Computed values

InTaF$_8$ (No. 150) by r²SCAN+rVV10 => calculated band-gap energy 5.76 eV
Ag2ZnSiS4 (I-4) by r²SCAN+rVV10 => calculated band-gap energy 2.13 eV [lab value: Ag2ZnSiS4 (monoclinic, Pc): band gap = 3.28 eV (direct)]
ErFe3N4 (I-42m) by r2SCAN (remark: 4f levels left out) => calculated band-gap energy 0.00 eV
Sn2VO3(BO3) (P21/c) by r²SCAN+rVV10 => calculated band-gap energy 0.00 eV
InTi2RuO5 (Cmcm) by r²SCAN+U => calculated band-gap energy 0.00 eV
Ca2SiO4 (I-42d) by r2SCAN => calculated band-gap energy 4.94 eV
Ag2Ta2Se5 (P21/c) by r²SCAN+rVV10 => calculated band-gap energy 0.00 eV
CuCr$_4$VS$_8$ (No. 216) by HSE06 => calculated band-gap energy 1.41 eV
CuHgCl$_4$ (No. 14) by HSE06 => calculated band-gap energy 2.36 eV
(CH$_4$ON$_2$)$_2$(As$_4$O$_6$) (No. 137) by HSE06+D3 => calculated band-gap energy 5.06 eV
SnS6 (P-1) by r²SCAN+rVV10 => calculated band-gap energy 1.03 eV
PdSiS$_3$ (No. 55) by HSE06 with spin-orbit coupling => calculated band-gap energy 2.38 eV
La2CuTiO6 (Pmc21) by HSE06 => calculated band-gap energy 2.33 eV
breyite (calcium metasilicate) (No. 2) by r2SCAN => calculated band-gap energy 5.55 eV
K$_3$AsTeS$_3$ (No. 62), start: r²SCAN by GW (G0W0@r²SCAN) => calculated band-gap energy 3.75 eV
magnesium dimolybdate (No. 2) by HSE06 => calculated band-gap energy 3.67 eV
LiMnP (P4/nmm) by HSE06 => calculated band-gap energy 1.37 eV
Sn$_2$MoO$_4$ (No. 55) by r²SCAN+rVV10 => calculated band-gap energy 0.25 eV
TiTaMoAu (No. 129) by r2SCAN => calculated band-gap energy 0.00 eV
Y5C (P-6m2) by r2SCAN => calculated band-gap energy 0.00 eV
Ba$_3$VO$_5$ (No. 140) by r²SCAN+U => calculated band-gap energy 1.04 eV
ZnHf2O5 (Cmc21) by r2SCAN => calculated band-gap energy 2.19 eV
Li$_2$FeF$_4$ (No. 55) by r²SCANh => calculated band-gap energy 2.87 eV
TiMo$_2$Mn$_2$Ru$_4$Zn$_2$Sb (No. 139) by r2SCAN => calculated band-gap energy 0.00 eV